Calculated properties

Crystal	Space group	Case	Functional	Remark	Result
Ga5AlN4P2	R3	neutral N interstitial, 24-atom cell	DFT-PBEsol	-	net spin magnetization integrated over the cell 1 μ_B; largest single-site spin moment (m_max) 0.312 μ_B
BSF	Amm2	Br substituting for S, 1 in 8	DFT (LDA)	doubtful	net spin magnetization integrated over the cell 0.000 μ_B; largest single-site spin moment (m_max) 0.000 μ_B
copper monoxide	No. 131	molybdenum at the copper position, 1 of 16 replaced	DFT-r2SCAN	doubtful: the cells may be in different spin or electronic states, so their differences needn't come from the stated change	net spin magnetization integrated over the cell 2.26 μ_B
copper(II) metasilicate	No. 51	germanium at the oxygen position (2-fold site), 1 of 24 replaced	r²SCAN+D3(BJ)	not the ground state	net spin magnetization integrated over the cell 8 μ_B; largest single-site spin moment (m_max) 0.717 μ_B
Cs2PoBr6	Fm-3m	Al substituting for Po, 1 in 4	DFT-r2SCAN	-	net spin magnetization integrated over the cell 1 μ_B; largest single-site spin moment (m_max) 0.116 μ_B
LiCaAlN2	No. 14	indium at the calcium position, 1 of 8 replaced	DFT-r2SCAN	-	net spin magnetization integrated over the cell 1 μ_B; largest single-site spin moment (m_max) 0.153 μ_B
CaMgGe	No. 129	antimony at the germanium position, 1 of 8 replaced	DFT-PBEsol	doubtful: the moment doesn't fit the electron count, so bands are partly filled on this k-mesh	net spin magnetization integrated over the cell 0.671 μ_B; largest single-site spin moment (m_max) 0.031 μ_B
chalcopyrite CuAlS2	I-42d	Te substituting for Al, 1 in 8	PBEsol+D3(BJ)	doubtful	net spin magnetization integrated over the cell 0.291 μ_B; largest single-site spin moment (m_max) 0.051 μ_B
MnPt2Se6	-	neutral vacancy on the platinum sublattice in a sheet, 27 atoms per supercell	r²SCAN+rVV10	-	net spin magnetization integrated over the cell 9 μ_B; largest single-site spin moment (m_max) 3.389 μ_B
rhombohedral perovskite potassium metaniobate	-	gallium at the niobium position, 1 of 9 replaced	DFT (LDA)	doubtful: the moment doesn't fit the electron count, so bands are partly filled on this k-mesh	net spin magnetization integrated over the cell 1.838 μ_B; largest single-site spin moment (m_max) 0.081 μ_B
Al2SSe2	No. 109	phosphorus at the sulfur position, 1 of 6 replaced	r²SCAN+rVV10	-	net spin magnetization integrated over the cell 1 μ_B; largest single-site spin moment (m_max) 0.460 μ_B
TiMn2S6	-	neutral S vacancy (next to 2 Mn and 1 Ti) in a sheet, 27-atom cell	DFT-r2SCAN	-	net spin magnetization integrated over the cell 19.99 μ_B; largest single-site spin moment (m_max) 3.595 μ_B
ordered Cd0.75Zn0.25O	No. 31	gold at the cadmium position (site 1 of 2), 1 of 12 replaced	GAM	-	net spin magnetization integrated over the cell 0.999 μ_B; largest single-site spin moment (m_max) 0.315 μ_B
InPO4	I-4	neutral P vacancy, 30-atom cell	DFT (LDA)	-	net spin magnetization integrated over the cell 1 μ_B; largest single-site spin moment (m_max) 0.436 μ_B
alpha-dilithium oxide	-	palladium at the lithium position, 1 of 32 replaced	PBEsol+U	-	net spin magnetization integrated over the cell 1 μ_B; largest single-site spin moment (m_max) 0.608 μ_B
FeVO4	I-4m2	Zr substituting for V, 1 in 4	DFT-PBEsol	doubtful	net spin magnetization integrated over the cell 0.011 μ_B; largest single-site spin moment (m_max) 3.283 μ_B
Sn6SiO8	No. 216	bismuth at the silicon position, 1 of 4 replaced	r²SCAN+rVV10	doubtful	net spin magnetization integrated over the cell 1 μ_B
Ga2Se2Te	No. 109	bismuth at the tellurium position, 1 of 6 replaced	SCAN+rVV10	-	net spin magnetization integrated over the cell 1 μ_B; largest single-site spin moment (m_max) 0.382 μ_B
wurtzite AlN	P63mc	Au substituting for Al, 1 in 36	SOGGA	-	net spin magnetization integrated over the cell 2 μ_B; largest single-site spin moment (m_max) 0.547 μ_B
InAsS4	I-4	Ru substituting for As, 1 in 5	DFT-r2SCAN	-	net spin magnetization integrated over the cell 0.999 μ_B; largest single-site spin moment (m_max) 0.498 μ_B
NiAs-type BaO	P63/mmc	Lu substituting for Ba, 6.25% Lu	DFT-r2SCAN	doubtful	net spin magnetization integrated over the cell 0.338 μ_B; largest single-site spin moment (m_max) 0.008 μ_B
KZn2BO3Br2	R32	As substituting for O, 1 in 12	DFT (LDA)	-	net spin magnetization integrated over the cell 1 μ_B; largest single-site spin moment (m_max) 0.659 μ_B
Hf3SnO8	No. 3	phosphorus at the oxygen position (site 1 of 4), 1 of 16 replaced	r²SCAN+D3(BJ)	-	net spin magnetization integrated over the cell 1 μ_B; largest single-site spin moment (m_max) 0.195 μ_B
RbLiCrO4	No. 159	hydrogen at the oxygen position (5-fold site), 1 of 24 replaced	DFT-PBEsol	-	net spin magnetization integrated over the cell 1 μ_B; largest single-site spin moment (m_max) 0.632 μ_B
SrHfO3	R-3	neutral Li interstitial, 30-atom cell	DFT-r2SCAN	-	net spin magnetization integrated over the cell 0.999 μ_B; largest single-site spin moment (m_max) 0.040 μ_B
MnNiSTe	No. 160	neutral nickel-on-sulfur antisite defect, 28 atoms per supercell	DFT-HSE06	doubtful	net spin magnetization integrated over the cell 23.11 μ_B; largest single-site spin moment (m_max) 4.358 μ_B
olivine cobalt(III) phosphate	-	magnesium at the cobalt position, 1 of 8 replaced	BEEF-vdW	not the ground state; doubtful: the moment doesn't fit the electron count, so bands are partly filled on this k-mesh	net spin magnetization integrated over the cell 23.4 μ_B; largest single-site spin moment (m_max) 2.881 μ_B
SrLaPSe	R3m	neutral P vacancy, 28-atom cell	DFT-PBEsol	doubtful: the k-mesh, or the interpolation on it, may be too coarse	net spin magnetization integrated over the cell 0.500 μ_B
wolframite-type ScTaO4	P2/c	Cd substituting for Sc, 1 in 4	DFT-PBEsol	-	net spin magnetization integrated over the cell 1 μ_B; largest single-site spin moment (m_max) 0.160 μ_B
TiSiO4	F-43m	neutral Li interstitial, 24-atom cell	DFT-r2SCAN	-	net spin magnetization integrated over the cell 1 μ_B; largest single-site spin moment (m_max) 0.190 μ_B
In3Al3PAs5	Pm	Si substituting for Al (next to 3 As and 1 P), 1 in 6	DFT-r2SCAN	doubtful	net spin magnetization integrated over the cell 0.407 μ_B; largest single-site spin moment (m_max) 0.082 μ_B
KGaCr2O8	No. 12	neutral vacancy on the chromium sublattice, 36 atoms per supercell	DFT-PBEsol	-	net spin magnetization integrated over the cell 2 μ_B; largest single-site spin moment (m_max) 0.825 μ_B